When interstitial B at the Σ3 (111)[1-10] symmetric tilt grain boundary in bcc Mo (one B atom per 0.17 nm² of boundary, pulled along its normal at 0 K with the lateral lattice held, 30-site bicrystal 4.5 Å across at its narrowest with boundaries 14 Å apart, strain counted from the clean bicrystal's length, tension positive) is calculated with RPBE, the normal stress at 16.5% strain is 29.9 GPa and the normal stress at 18% strain is 21.3 GPa.
When the Σ3 (111)[1-10] symmetric tilt grain boundary in bcc W (uniaxial strain along the GB normal at 0 K with no lateral strain, 30-site bicrystal supercell, shortest dimension 4.5 Å, 14 Å between GBs, E_cut = 520 eV, zero strain at the clean bicrystal length, positive in tension) is calculated with DFT (r2SCAN) (remark: not fully relaxed), the normal stress at 24% strain is 29.9 GPa.